Relaxed structures from a DFT study of these cases:
- a 2-atom Re cluster on Ti(0001)
- a single Re adatom on Ti(0001)
- a 3-atom Re cluster on Ti(0001)
- a 4-atom Re cluster on Ti(0001)
- a 5-atom Re cluster on Ti(0001)
- a 6-atom Re cluster on Ti(0001)

They can include metastable forms and reference structures, such as a clean host or a free molecule. Learned potentials proposed many of the starting structures, and made any amorphous part.

A slab (ReTi64, net moment 13.1 μB), relaxed in PBEsol with the first 32 atoms held:
65
Lattice="11.6044 0 0 5.8022 10.0497 0 0 0 25.1666" pbc="T T F"
Ti 0 0 1.982
Ti 2.901 0 1.982
Ti 5.802 0 1.982
Ti 8.703 0 1.982
Ti 1.45 2.512 1.982
Ti 4.352 2.512 1.982
Ti 7.253 2.512 1.982
Ti 10.154 2.512 1.982
Ti 2.901 5.025 1.982
Ti 5.802 5.025 1.982
Ti 8.703 5.025 1.982
Ti 11.604 5.025 1.982
Ti 4.352 7.537 1.982
Ti 7.253 7.537 1.982
Ti 10.154 7.537 1.982
Ti 13.055 7.537 1.982
Ti 2.901 1.675 4.273
Ti 5.802 1.675 4.273
Ti 8.703 1.675 4.273
Ti 11.604 1.675 4.273
Ti 4.352 4.187 4.273
Ti 7.253 4.187 4.273
Ti 10.154 4.187 4.273
Ti 13.055 4.187 4.273
Ti 5.802 6.7 4.273
Ti 8.703 6.7 4.273
Ti 11.604 6.7 4.273
Ti 14.506 6.7 4.273
Ti 7.253 9.212 4.273
Ti 10.154 9.212 4.273
Ti 13.055 9.212 4.273
Ti 15.956 9.212 4.273
Ti 4.317 2.49 6.493
Ti 7.328 2.557 6.587
Ti 11.569 4.952 6.629
Ti 5.88 5.068 6.585
Ti 14.379 5.112 6.627
Ti 10.073 7.544 6.629
Ti 13.124 7.578 6.61
Ti 11.617 9.899 6.628
Ti 0.022 0.012 6.653
Ti 8.639 0.047 6.705
Ti 2.952 0.088 6.738
Ti 1.553 2.513 6.737
Ti 10.161 2.479 6.674
Ti 8.713 5.03 6.711
Ti 4.36 7.457 6.704
Ti 7.227 7.56 6.675
Ti 5.801 1.611 8.591
Ti 4.295 4.218 8.586
Ti 11.608 6.701 8.674
Ti 11.639 1.681 8.811
Ti 10.161 4.142 8.835
Ti 8.668 6.727 8.834
Ti 7.275 9.238 8.812
Ti 15.971 9.22 8.768
Ti 8.664 1.715 8.871
Ti 7.112 4.106 8.901
Ti 12.98 4.206 8.87
Ti 5.817 6.644 8.872
Ti 14.453 6.764 8.886
Ti 10.133 9.138 8.87
Ti 13.084 9.135 8.887
Ti 3.12 1.802 9.011
Re 5.337 3.086 10.326

A slab (ReTi64, net moment 4.9 μB), relaxed in r2SCAN+rVV10 with the first 32 atoms held:
65
Lattice="11.712 0 0 5.856 10.1429 0 0 0 25.4" pbc="T T F"
Ti 0 0 2
Ti 2.928 0 2
Ti 5.856 0 2
Ti 8.784 0 2
Ti 1.464 2.535 2
Ti 4.392 2.535 2
Ti 7.32 2.535 2
Ti 10.248 2.535 2
Ti 2.928 5.072 2
Ti 5.856 5.072 2
Ti 8.784 5.072 2
Ti 11.712 5.072 2
Ti 4.392 7.607 2
Ti 7.32 7.607 2
Ti 10.248 7.607 2
Ti 13.176 7.607 2
Ti 2.928 1.691 4.313
Ti 5.856 1.691 4.313
Ti 8.784 1.691 4.313
Ti 11.712 1.691 4.313
Ti 4.392 4.226 4.313
Ti 7.32 4.226 4.313
Ti 10.248 4.226 4.313
Ti 13.176 4.226 4.313
Ti 5.856 6.762 4.313
Ti 8.784 6.762 4.313
Ti 11.712 6.762 4.313
Ti 14.64 6.762 4.313
Ti 7.32 9.297 4.313
Ti 10.248 9.297 4.313
Ti 13.176 9.297 4.313
Ti 16.104 9.297 4.313
Ti 4.356 2.515 6.586
Ti 7.386 2.592 6.695
Ti 5.938 5.1 6.695
Ti 14.56 5.133 6.734
Ti 11.725 10.043 6.734
Ti 0.004 0.002 6.755
Ti 8.74 0.021 6.805
Ti 2.959 0.069 6.842
Ti 1.539 2.527 6.842
Ti 10.277 2.509 6.804
Ti 11.689 5.038 6.777
Ti 8.769 5.062 6.813
Ti 4.388 7.559 6.805
Ti 7.311 7.645 6.804
Ti 10.207 7.604 6.776
Ti 13.198 7.62 6.78
Ti 5.852 1.66 8.731
Ti 4.364 4.237 8.732
Ti 11.696 6.753 8.92
Ti 16.123 9.309 8.944
Ti 8.717 1.711 9.016
Ti 11.76 1.668 8.988
Ti 10.213 4.2 8.997
Ti 13.152 4.231 9.013
Ti 5.84 6.693 9.015
Ti 8.744 6.744 8.997
Ti 14.621 6.779 9.025
Ti 10.24 9.274 9.013
Ti 13.182 9.272 9.025
Ti 7.325 9.351 8.988
Ti 3.138 1.812 9.126
Ti 7.2 4.157 9.061
Re 5.361 3.094 10.492

A slab (ReTi64, net moment 6.3 μB), relaxed in RPBE with the first 32 atoms held:
65
Lattice="11.8676 0 0 5.9338 10.2777 0 0 0 25.7376" pbc="T T F"
Ti 0 0 2.027
Ti 2.967 0 2.027
Ti 5.934 0 2.027
Ti 8.9 0 2.027
Ti 1.483 2.569 2.027
Ti 4.451 2.569 2.027
Ti 7.418 2.569 2.027
Ti 10.384 2.569 2.027
Ti 2.967 5.139 2.027
Ti 5.934 5.139 2.027
Ti 8.9 5.139 2.027
Ti 11.867 5.139 2.027
Ti 4.451 7.708 2.027
Ti 7.418 7.708 2.027
Ti 10.384 7.708 2.027
Ti 13.351 7.708 2.027
Ti 2.967 1.713 4.37
Ti 5.934 1.713 4.37
Ti 8.9 1.713 4.37
Ti 11.867 1.713 4.37
Ti 4.451 4.282 4.37
Ti 7.418 4.282 4.37
Ti 10.384 4.282 4.37
Ti 13.351 4.282 4.37
Ti 5.934 6.852 4.37
Ti 8.9 6.852 4.37
Ti 11.867 6.852 4.37
Ti 14.835 6.852 4.37
Ti 7.418 9.421 4.37
Ti 10.384 9.421 4.37
Ti 13.351 9.421 4.37
Ti 16.318 9.421 4.37
Ti 4.411 2.547 6.658
Ti 0.012 0.007 6.816
Ti 10.396 2.545 6.848
Ti 7.489 2.615 6.75
Ti 11.842 5.088 6.818
Ti 6.009 5.178 6.75
Ti 14.736 5.208 6.783
Ti 7.402 7.731 6.848
Ti 10.328 7.712 6.818
Ti 13.392 7.731 6.804
Ti 11.879 10.157 6.783
Ti 8.846 0.033 6.855
Ti 3.008 0.08 6.891
Ti 1.573 2.564 6.891
Ti 8.892 5.134 6.864
Ti 4.451 7.644 6.855
Ti 5.931 1.674 8.825
Ti 4.415 4.299 8.825
Ti 11.911 1.703 9.033
Ti 11.86 6.848 8.955
Ti 16.333 9.43 8.999
Ti 7.431 9.464 9.033
Ti 8.859 1.739 9.074
Ti 7.281 4.203 9.13
Ti 10.371 4.257 9.051
Ti 13.309 4.298 9.068
Ti 5.936 6.803 9.074
Ti 8.872 6.853 9.05
Ti 14.799 6.889 9.077
Ti 10.377 9.377 9.069
Ti 13.367 9.372 9.077
Ti 3.182 1.837 9.194
Re 5.46 3.152 10.597

A slab (Re2Ti64, net moment 11.9 μB), relaxed in PBEsol with the first 32 atoms held:
66
Lattice="11.6044 0 0 5.8022 10.0497 0 0 0 25.1666" pbc="T T F"
Ti 0 0 1.982
Ti 2.901 0 1.982
Ti 5.802 0 1.982
Ti 8.703 0 1.982
Ti 1.45 2.512 1.982
Ti 4.352 2.512 1.982
Ti 7.253 2.512 1.982
Ti 10.154 2.512 1.982
Ti 2.901 5.025 1.982
Ti 5.802 5.025 1.982
Ti 8.703 5.025 1.982
Ti 11.604 5.025 1.982
Ti 4.352 7.537 1.982
Ti 7.253 7.537 1.982
Ti 10.154 7.537 1.982
Ti 13.055 7.537 1.982
Ti 2.901 1.675 4.273
Ti 5.802 1.675 4.273
Ti 8.703 1.675 4.273
Ti 11.604 1.675 4.273
Ti 4.352 4.187 4.273
Ti 7.253 4.187 4.273
Ti 10.154 4.187 4.273
Ti 13.055 4.187 4.273
Ti 5.802 6.7 4.273
Ti 8.703 6.7 4.273
Ti 11.604 6.7 4.273
Ti 14.506 6.7 4.273
Ti 7.253 9.212 4.273
Ti 10.154 9.212 4.273
Ti 13.055 9.212 4.273
Ti 15.956 9.212 4.273
Ti 12.99 2.522 6.484
Ti 4.496 2.617 6.537
Ti 8.743 9.915 6.478
Ti 11.575 0.122 6.642
Ti 8.733 4.948 6.607
Ti 2.947 5.017 6.592
Ti 11.504 5.116 6.646
Ti 7.197 7.401 6.611
Ti 7.271 2.442 6.657
Ti 5.755 5.088 6.674
Ti 13.045 7.489 6.706
Ti 4.42 7.603 6.738
Ti 10.189 7.614 6.711
Ti 14.505 10.023 6.677
Ti 5.676 0.048 6.763
Ti 10.252 2.528 6.797
Ti 3.013 1.637 8.462
Ti 7.229 9.121 8.63
Ti 7.261 4.182 8.739
Ti 13.009 4.189 8.658
Ti 8.709 1.657 8.825
Ti 8.718 6.632 8.77
Ti 14.521 6.652 8.829
Ti 13.023 9.231 8.803
Ti 5.806 1.741 8.91
Ti 4.269 4.17 8.893
Ti 10.107 4.241 8.899
Ti 5.771 6.679 8.943
Ti 11.567 6.766 8.915
Ti 16.022 9.322 8.872
Ti 9.993 9.249 9.034
Ti 11.895 1.674 9.133
Re 2.118 0.546 10.385
Re 2.566 3.063 10.396

A slab (Re2Ti64, net moment 7.1 μB), relaxed in r2SCAN+rVV10 with the first 32 atoms held:
66
Lattice="11.712 0 0 5.856 10.1429 0 0 0 25.4" pbc="T T F"
Ti 0 0 2
Ti 2.928 0 2
Ti 5.856 0 2
Ti 8.784 0 2
Ti 1.464 2.535 2
Ti 4.392 2.535 2
Ti 7.32 2.535 2
Ti 10.248 2.535 2
Ti 2.928 5.072 2
Ti 5.856 5.072 2
Ti 8.784 5.072 2
Ti 11.712 5.072 2
Ti 4.392 7.607 2
Ti 7.32 7.607 2
Ti 10.248 7.607 2
Ti 13.176 7.607 2
Ti 2.928 1.691 4.313
Ti 5.856 1.691 4.313
Ti 8.784 1.691 4.313
Ti 11.712 1.691 4.313
Ti 4.392 4.226 4.313
Ti 7.32 4.226 4.313
Ti 10.248 4.226 4.313
Ti 13.176 4.226 4.313
Ti 5.856 6.762 4.313
Ti 8.784 6.762 4.313
Ti 11.712 6.762 4.313
Ti 14.64 6.762 4.313
Ti 7.32 9.297 4.313
Ti 10.248 9.297 4.313
Ti 13.176 9.297 4.313
Ti 16.104 9.297 4.313
Ti 13.123 2.552 6.562
Ti 8.84 10.056 6.574
Ti 11.696 0.095 6.717
Ti 4.485 2.637 6.668
Ti 2.979 5.068 6.734
Ti 7.291 7.5 6.716
Ti 7.358 2.486 6.795
Ti 8.796 5.045 6.776
Ti 5.809 5.084 6.811
Ti 11.661 5.133 6.772
Ti 13.177 7.582 6.776
Ti 4.436 7.676 6.825
Ti 10.231 7.652 6.833
Ti 14.643 10.126 6.791
Ti 5.755 0.001 6.862
Ti 10.317 2.54 6.857
Ti 2.977 1.605 8.627
Ti 7.306 9.235 8.733
Ti 13.159 4.17 8.824
Ti 7.292 4.204 8.946
Ti 5.794 1.722 9.027
Ti 8.828 1.655 9.007
Ti 10.24 4.235 9.037
Ti 5.821 6.734 9.034
Ti 8.764 6.722 8.983
Ti 14.633 6.738 8.975
Ti 11.704 6.824 9.01
Ti 13.156 9.297 8.963
Ti 4.303 4.162 9.074
Ti 16.202 9.366 9.052
Ti 11.91 1.677 9.191
Ti 10.042 9.313 9.162
Re 1.866 0.459 10.587
Re 2.413 2.875 10.585

A slab (Re2Ti64, net moment 8.7 μB), relaxed in RPBE with the first 32 atoms held:
66
Lattice="11.8676 0 0 5.9338 10.2777 0 0 0 25.7376" pbc="T T F"
Ti 0 0 2.027
Ti 2.967 0 2.027
Ti 5.934 0 2.027
Ti 8.9 0 2.027
Ti 1.483 2.569 2.027
Ti 4.451 2.569 2.027
Ti 7.418 2.569 2.027
Ti 10.384 2.569 2.027
Ti 2.967 5.139 2.027
Ti 5.934 5.139 2.027
Ti 8.9 5.139 2.027
Ti 11.867 5.139 2.027
Ti 4.451 7.708 2.027
Ti 7.418 7.708 2.027
Ti 10.384 7.708 2.027
Ti 13.351 7.708 2.027
Ti 2.967 1.713 4.37
Ti 5.934 1.713 4.37
Ti 8.9 1.713 4.37
Ti 11.867 1.713 4.37
Ti 4.451 4.282 4.37
Ti 7.418 4.282 4.37
Ti 10.384 4.282 4.37
Ti 13.351 4.282 4.37
Ti 5.934 6.852 4.37
Ti 8.9 6.852 4.37
Ti 11.867 6.852 4.37
Ti 14.835 6.852 4.37
Ti 7.418 9.421 4.37
Ti 10.384 9.421 4.37
Ti 13.351 9.421 4.37
Ti 16.318 9.421 4.37
Ti 13.292 2.556 6.642
Ti 8.937 10.167 6.642
Ti 4.558 2.66 6.708
Ti 11.826 0.1 6.788
Ti 7.444 2.527 6.835
Ti 3.009 5.125 6.757
Ti 8.917 5.106 6.8
Ti 11.777 5.195 6.799
Ti 7.368 7.577 6.781
Ti 13.332 7.664 6.843
Ti 14.816 10.26 6.841
Ti 5.811 0.016 6.927
Ti 10.463 2.572 6.935
Ti 5.879 5.164 6.854
Ti 4.488 7.762 6.877
Ti 10.363 7.756 6.887
Ti 3.054 1.66 8.726
Ti 7.393 9.357 8.841
Ti 13.306 4.261 8.874
Ti 7.41 4.282 8.987
Ti 8.872 6.799 9.038
Ti 14.822 6.809 9.037
Ti 13.324 9.407 9.023
Ti 8.919 1.688 9.056
Ti 5.919 1.78 9.082
Ti 4.328 4.236 9.123
Ti 10.342 4.322 9.086
Ti 5.89 6.835 9.114
Ti 11.837 6.905 9.083
Ti 16.364 9.503 9.076
Ti 10.191 9.449 9.217
Ti 12.128 1.71 9.336
Re 2.083 0.567 10.662
Re 2.536 3.104 10.674

A slab (Re3Ti64, net moment 10.9 μB), relaxed in PBEsol with the first 32 atoms held:
67
Lattice="11.6044 0 0 5.8022 10.0497 0 0 0 25.1666" pbc="T T F"
Ti 0 0 1.982
Ti 2.901 0 1.982
Ti 5.802 0 1.982
Ti 8.703 0 1.982
Ti 1.45 2.512 1.982
Ti 4.352 2.512 1.982
Ti 7.253 2.512 1.982
Ti 10.154 2.512 1.982
Ti 2.901 5.025 1.982
Ti 5.802 5.025 1.982
Ti 8.703 5.025 1.982
Ti 11.604 5.025 1.982
Ti 4.352 7.537 1.982
Ti 7.253 7.537 1.982
Ti 10.154 7.537 1.982
Ti 13.055 7.537 1.982
Ti 2.901 1.675 4.273
Ti 5.802 1.675 4.273
Ti 8.703 1.675 4.273
Ti 11.604 1.675 4.273
Ti 4.352 4.187 4.273
Ti 7.253 4.187 4.273
Ti 10.154 4.187 4.273
Ti 13.055 4.187 4.273
Ti 5.802 6.7 4.273
Ti 8.703 6.7 4.273
Ti 11.604 6.7 4.273
Ti 14.506 6.7 4.273
Ti 7.253 9.212 4.273
Ti 10.154 9.212 4.273
Ti 13.055 9.212 4.273
Ti 15.956 9.212 4.273
Ti 0.163 0.054 6.538
Ti 8.628 0.088 6.464
Ti 15.908 7.494 6.515
Ti 11.489 10.028 6.488
Ti 7.391 2.547 6.626
Ti 12.991 2.502 6.647
Ti 4.214 2.625 6.597
Ti 13.118 7.393 6.62
Ti 7.284 7.575 6.614
Ti 5.838 4.865 6.696
Ti 11.563 5.021 6.652
Ti 8.656 5.05 6.716
Ti 8.791 10.01 6.716
Ti 10.178 2.365 6.8
Ti 2.982 5.113 6.751
Ti 10.246 7.593 6.792
Ti 15.969 9.342 8.486
Ti 5.755 1.715 8.58
Ti 12.924 9.14 8.576
Ti 5.786 6.692 8.693
Ti 2.871 1.699 8.828
Ti 10.154 4.178 8.818
Ti 13.065 4.164 8.758
Ti 7.302 4.064 8.945
Ti 4.326 4.171 8.938
Ti 11.698 6.607 8.894
Ti 8.69 6.72 8.862
Ti 7.244 9.176 8.882
Ti 11.695 1.569 8.961
Ti 10.267 9.293 9.028
Ti 8.566 1.533 9.095
Ti 14.684 6.941 9.134
Re 6.729 0.528 10.418
Re 5.421 8.359 10.405
Re 14.618 9.13 10.495

A slab (Re3Ti64, net moment 10.9 μB), relaxed in PBEsol with the first 32 atoms held:
67
Lattice="11.6044 0 0 5.8022 10.0497 0 0 0 25.1666" pbc="T T F"
Ti 0 0 1.982
Ti 2.901 0 1.982
Ti 5.802 0 1.982
Ti 8.703 0 1.982
Ti 1.45 2.512 1.982
Ti 4.352 2.512 1.982
Ti 7.253 2.512 1.982
Ti 10.154 2.512 1.982
Ti 2.901 5.025 1.982
Ti 5.802 5.025 1.982
Ti 8.703 5.025 1.982
Ti 11.604 5.025 1.982
Ti 4.352 7.537 1.982
Ti 7.253 7.537 1.982
Ti 10.154 7.537 1.982
Ti 13.055 7.537 1.982
Ti 2.901 1.675 4.273
Ti 5.802 1.675 4.273
Ti 8.703 1.675 4.273
Ti 11.604 1.675 4.273
Ti 4.352 4.187 4.273
Ti 7.253 4.187 4.273
Ti 10.154 4.187 4.273
Ti 13.055 4.187 4.273
Ti 5.802 6.7 4.273
Ti 8.703 6.7 4.273
Ti 11.604 6.7 4.273
Ti 14.506 6.7 4.273
Ti 7.253 9.212 4.273
Ti 10.154 9.212 4.273
Ti 13.055 9.212 4.273
Ti 15.956 9.212 4.273
Ti 4.315 2.405 6.463
Ti 5.867 5.007 6.515
Ti 14.38 5.139 6.537
Ti 11.681 9.959 6.488
Ti 2.807 0.103 6.628
Ti 7.348 2.639 6.62
Ti 11.649 4.973 6.65
Ti 10.126 7.361 6.598
Ti 15.91 7.547 6.615
Ti 10.18 2.477 6.652
Ti 8.589 5.051 6.749
Ti 7.374 7.647 6.696
Ti 13.046 7.632 6.715
Ti 5.807 9.997 6.716
Ti 8.61 0.053 6.791
Ti 1.57 2.606 6.801
Ti 4.236 4.133 8.484
Ti 5.932 1.597 8.575
Ti 10.146 9.148 8.582
Ti 5.816 6.689 8.695
Ti 11.616 1.681 8.818
Ti 10.17 4.207 8.757
Ti 11.6 6.661 8.829
Ti 8.738 1.803 8.894
Ti 8.729 6.684 8.938
Ti 14.541 6.711 8.879
Ti 15.947 9.194 8.861
Ti 7.335 9.316 8.944
Ti 13.108 4.319 8.963
Ti 12.932 9.271 9.028
Ti 3.097 1.626 9.098
Ti 6.956 4.221 9.133
Re 4.889 0.537 10.418
Re 4.548 5.537 10.404
Re 5.094 3.068 10.494

A slab (Re3Ti64, net moment 9.8 μB), relaxed in r2SCAN+rVV10 with the first 32 atoms held:
67
Lattice="11.712 0 0 5.856 10.1429 0 0 0 25.4" pbc="T T F"
Ti 0 0 2
Ti 2.928 0 2
Ti 5.856 0 2
Ti 8.784 0 2
Ti 1.464 2.535 2
Ti 4.392 2.535 2
Ti 7.32 2.535 2
Ti 10.248 2.535 2
Ti 2.928 5.072 2
Ti 5.856 5.072 2
Ti 8.784 5.072 2
Ti 11.712 5.072 2
Ti 4.392 7.607 2
Ti 7.32 7.607 2
Ti 10.248 7.607 2
Ti 13.176 7.607 2
Ti 2.928 1.691 4.313
Ti 5.856 1.691 4.313
Ti 8.784 1.691 4.313
Ti 11.712 1.691 4.313
Ti 4.392 4.226 4.313
Ti 7.32 4.226 4.313
Ti 10.248 4.226 4.313
Ti 13.176 4.226 4.313
Ti 5.856 6.762 4.313
Ti 8.784 6.762 4.313
Ti 11.712 6.762 4.313
Ti 14.64 6.762 4.313
Ti 7.32 9.297 4.313
Ti 10.248 9.297 4.313
Ti 13.176 9.297 4.313
Ti 16.104 9.297 4.313
Ti 4.336 2.47 6.576
Ti 5.893 5.018 6.567
Ti 11.774 10.067 6.603
Ti 2.866 0.095 6.735
Ti 7.4 2.656 6.739
Ti 14.552 5.179 6.702
Ti 10.241 7.501 6.734
Ti 16.027 7.618 6.696
Ti 7.437 7.731 6.744
Ti 10.267 2.518 6.777
Ti 1.548 2.583 6.846
Ti 11.693 5.049 6.781
Ti 5.852 10.104 6.808
Ti 8.706 0.052 6.864
Ti 8.665 5.12 6.855
Ti 13.201 7.643 6.874
Ti 5.942 1.634 8.732
Ti 4.304 4.163 8.685
Ti 5.892 6.774 8.681
Ti 10.252 9.289 8.752
Ti 11.752 1.691 8.972
Ti 8.786 1.755 9.044
Ti 10.176 4.224 8.952
Ti 13.181 4.275 9.042
Ti 11.723 6.744 8.996
Ti 16.104 9.267 8.988
Ti 8.756 6.772 9.075
Ti 14.759 6.751 9.131
Ti 13.05 9.337 9.116
Ti 7.402 9.358 9.068
Ti 3.07 1.669 9.187
Ti 7.129 4.229 9.278
Re 5.231 5.533 10.526
Re 4.848 0.585 10.604
Re 5.049 3.047 10.698

A slab (Re3Ti64, net moment 11.3 μB), relaxed in RPBE with the first 32 atoms held:
67
Lattice="11.8676 0 0 5.9338 10.2777 0 0 0 25.7376" pbc="T T F"
Ti 0 0 2.027
Ti 2.967 0 2.027
Ti 5.934 0 2.027
Ti 8.9 0 2.027
Ti 1.483 2.569 2.027
Ti 4.451 2.569 2.027
Ti 7.418 2.569 2.027
Ti 10.384 2.569 2.027
Ti 2.967 5.139 2.027
Ti 5.934 5.139 2.027
Ti 8.9 5.139 2.027
Ti 11.867 5.139 2.027
Ti 4.451 7.708 2.027
Ti 7.418 7.708 2.027
Ti 10.384 7.708 2.027
Ti 13.351 7.708 2.027
Ti 2.967 1.713 4.37
Ti 5.934 1.713 4.37
Ti 8.9 1.713 4.37
Ti 11.867 1.713 4.37
Ti 4.451 4.282 4.37
Ti 7.418 4.282 4.37
Ti 10.384 4.282 4.37
Ti 13.351 4.282 4.37
Ti 5.934 6.852 4.37
Ti 8.9 6.852 4.37
Ti 11.867 6.852 4.37
Ti 14.835 6.852 4.37
Ti 7.418 9.421 4.37
Ti 10.384 9.421 4.37
Ti 13.351 9.421 4.37
Ti 16.318 9.421 4.37
Ti 4.424 2.47 6.625
Ti 5.992 5.115 6.669
Ti 14.717 5.247 6.701
Ti 11.939 10.187 6.654
Ti 2.889 0.097 6.801
Ti 10.413 2.554 6.821
Ti 7.505 2.685 6.772
Ti 11.885 5.108 6.823
Ti 10.355 7.572 6.77
Ti 16.273 7.712 6.769
Ti 7.516 7.806 6.843
Ti 8.82 0.043 6.948
Ti 8.794 5.164 6.918
Ti 13.352 7.783 6.88
Ti 5.933 10.236 6.865
Ti 1.608 2.647 6.96
Ti 4.332 4.229 8.718
Ti 6.057 1.629 8.804
Ti 10.387 9.385 8.83
Ti 5.936 6.82 8.9
Ti 11.88 1.708 9.031
Ti 10.378 4.291 8.996
Ti 11.857 6.838 9.039
Ti 8.929 1.83 9.091
Ti 13.39 4.41 9.136
Ti 8.911 6.864 9.124
Ti 14.89 6.85 9.093
Ti 16.323 9.381 9.062
Ti 7.481 9.512 9.123
Ti 13.226 9.468 9.205
Ti 3.18 1.67 9.337
Ti 7.104 4.294 9.325
Re 5.005 0.584 10.696
Re 4.68 5.65 10.661
Re 5.199 3.139 10.75

A slab (Re4Ti64, net moment 12.6 μB), relaxed in PBEsol with the first 32 atoms held:
68
Lattice="11.6044 0 0 5.8022 10.0497 0 0 0 25.1666" pbc="T T F"
Ti 0 0 1.982
Ti 2.901 0 1.982
Ti 5.802 0 1.982
Ti 8.703 0 1.982
Ti 1.45 2.512 1.982
Ti 4.352 2.512 1.982
Ti 7.253 2.512 1.982
Ti 10.154 2.512 1.982
Ti 2.901 5.025 1.982
Ti 5.802 5.025 1.982
Ti 8.703 5.025 1.982
Ti 11.604 5.025 1.982
Ti 4.352 7.537 1.982
Ti 7.253 7.537 1.982
Ti 10.154 7.537 1.982
Ti 13.055 7.537 1.982
Ti 2.901 1.675 4.273
Ti 5.802 1.675 4.273
Ti 8.703 1.675 4.273
Ti 11.604 1.675 4.273
Ti 4.352 4.187 4.273
Ti 7.253 4.187 4.273
Ti 10.154 4.187 4.273
Ti 13.055 4.187 4.273
Ti 5.802 6.7 4.273
Ti 8.703 6.7 4.273
Ti 11.604 6.7 4.273
Ti 14.506 6.7 4.273
Ti 7.253 9.212 4.273
Ti 10.154 9.212 4.273
Ti 13.055 9.212 4.273
Ti 15.956 9.212 4.273
Ti 7.206 2.463 6.464
Ti 5.733 5.065 6.459
Ti 8.723 5.091 6.463
Ti 4.287 2.494 6.589
Ti 7.236 7.604 6.588
Ti 10.264 7.568 6.634
Ti 11.633 9.94 6.635
Ti 8.713 0.026 6.721
Ti 10.048 2.574 6.655
Ti 2.894 5.015 6.658
Ti 11.587 5.005 6.721
Ti 13.162 7.476 6.691
Ti 15.962 7.55 6.658
Ti 11.605 0.042 6.762
Ti 13.019 2.493 6.761
Ti 8.786 10.002 6.758
Ti 7.36 4.126 8.643
Ti 5.804 1.567 8.673
Ti 8.8 6.754 8.672
Ti 4.528 4.085 8.821
Ti 5.981 6.6 8.821
Ti 2.928 1.653 8.888
Ti 8.648 1.696 8.944
Ti 11.451 1.764 8.93
Ti 10.108 4.226 8.944
Ti 13.137 4.192 8.876
Ti 14.699 6.589 8.922
Ti 11.732 6.717 8.875
Ti 13.104 9.094 8.874
Ti 15.995 9.14 8.877
Ti 7.287 9.201 8.889
Ti 10.22 9.175 8.964
Re 6.54 2.953 10.566
Re 7.967 5.423 10.566
Re 5.467 5.22 10.718
Re 9.042 3.155 10.805

A slab (Re4Ti64, net moment 11 μB), relaxed in PBEsol with the first 32 atoms held:
68
Lattice="11.6044 0 0 5.8022 10.0497 0 0 0 25.1666" pbc="T T F"
Ti 0 0 1.982
Ti 2.901 0 1.982
Ti 5.802 0 1.982
Ti 8.703 0 1.982
Ti 1.45 2.512 1.982
Ti 4.352 2.512 1.982
Ti 7.253 2.512 1.982
Ti 10.154 2.512 1.982
Ti 2.901 5.025 1.982
Ti 5.802 5.025 1.982
Ti 8.703 5.025 1.982
Ti 11.604 5.025 1.982
Ti 4.352 7.537 1.982
Ti 7.253 7.537 1.982
Ti 10.154 7.537 1.982
Ti 13.055 7.537 1.982
Ti 2.901 1.675 4.273
Ti 5.802 1.675 4.273
Ti 8.703 1.675 4.273
Ti 11.604 1.675 4.273
Ti 4.352 4.187 4.273
Ti 7.253 4.187 4.273
Ti 10.154 4.187 4.273
Ti 13.055 4.187 4.273
Ti 5.802 6.7 4.273
Ti 8.703 6.7 4.273
Ti 11.604 6.7 4.273
Ti 14.506 6.7 4.273
Ti 7.253 9.212 4.273
Ti 10.154 9.212 4.273
Ti 13.055 9.212 4.273
Ti 15.956 9.212 4.273
Ti 11.654 0.147 6.472
Ti 4.498 7.478 6.451
Ti 13.039 7.605 6.532
Ti 14.38 10.002 6.489
Ti 3.049 0.079 6.599
Ti 4.367 2.529 6.642
Ti 7.189 2.575 6.628
Ti 2.865 4.852 6.598
Ti 7.212 7.415 6.606
Ti 10.208 2.445 6.678
Ti 11.641 5.032 6.662
Ti 10.007 7.604 6.693
Ti 12.943 2.517 6.845
Ti 5.728 5.045 6.756
Ti 8.749 4.993 6.809
Ti 11.668 9.969 6.801
Ti 14.611 6.687 8.542
Ti 7.297 9.235 8.538
Ti 16.015 9.227 8.479
Ti 8.613 1.656 8.649
Ti 11.57 6.781 8.712
Ti 2.916 1.7 8.855
Ti 5.766 1.678 8.864
Ti 4.29 4.139 8.903
Ti 10.262 4.089 8.899
Ti 7.212 4.181 8.901
Ti 8.583 6.767 8.95
Ti 13.033 4.346 9.015
Ti 5.8 6.808 9.041
Ti 10.131 9.248 8.955
Ti 11.45 1.443 9.216
Ti 13.206 9.122 9.243
Re 9.24 0.372 10.524
Re 13.147 6.741 10.461
Re 5.978 8.869 10.47
Re 15.318 7.971 10.681
